Calculated properties

cubic BiRhS (P2_13, no. 198) by r2SCAN+rVV10 -> magnetic moment 0.00 μB per atom